Calculated properties

compound	space group	method	offset of the lowest direct gap above the band gap computed with DD-r²SCANH [eV]
K₂Si₄O₉ (potassium tetrasilicate)	P1̄	DD-r2SCANH	0.09
GaGeBr	Cmcm	DD-r2SCANH with spin-orbit coupling	0.00
β-indium(II) selenide	-	DD-r2SCANH with spin-orbit coupling	0.00
LaGaTe2	P21/m	DD-r2SCANH with spin-orbit coupling	0.04
Au4(SO4)Te	P213	DD-r2SCANH with spin-orbit coupling	0.09
La6MoO12	R-3	DD-r2SCANH with spin-orbit coupling	0.03
beta-NaFeO2-type cadmium germanium nitride	-	DD-r2SCANH with spin-orbit coupling	0.00
Cd4Se3S	Pmm2	DD-r2SCANH with spin-orbit coupling	0.00